Simulation summary

| Compound | Symmetry | System | Method | Result |
|---|---|---|---|---|
| tetragonal InAlP2 | P-4m2 | Gd_Al | DD-RSH-CAM | single stable charge state of the dopant 0.00 e |
| first-order saddle point on the gas-phase protolysis pathway from Si(OCH3)4 + HCOOH to Si(OCH3)3(OCHO) + CH3OH | - | singlet path | ωB97X-D3(BJ) | absolute frequency of the imaginary mode 56 cm⁻¹; sum of Hirshfeld charges on the atoms of the first reactant 0.02 e |